Simulation summary

rev-vdW-DF2 predicts that subsurface interstitial P under the ferromagnetic Ni(100) surface (1.8 P atoms/nm², most stable site 2.15 to 4.3 Å deep) has a perpendicular height of phosphorus measured from the outermost atoms of the clean surface of -3.62 Å, a nearest P–Ni separation of 2.00 Å, a Bader net atomic charge Q(P) of 0.11 e and a Δm<sub>tot</sub> of the slab of -2.9 Bohr magnetons.